| Compound | Space group | Case | Functional | Remark | Energy of formation [eV] |
|---|---|---|---|---|---|
| tetragonal TaMo$_4$ | I4/mmm, no. 139 | neutral tantalum-site vacancy, Ta-rich case, periodic cell with 25 atoms | SOGGA | doubtful: it includes the strain energy of another functional's geometry | 5.02 |
| monoclinic AgGeTaO$_5$ | C2/c, no. 15 | neutral germanium-site vacancy, vs. pure elements, 32 atoms/cell | optPBE-vdW | doubtful: it includes the strain energy of another functional's geometry | 7.43 |
| 2H-SnS2 | P-3m1 | neutral H interstitial, 27-atom cell, S-rich | LDA | - | 0.30 |
| tetragonal Ta$_8$W | I4/mmm, no. 139 | neutral tantalum-site vacancy (8-fold site), W-rich case, periodic cell with 27 atoms | optB88-vdW | doubtful: it includes the strain energy of another functional's geometry | 2.91 |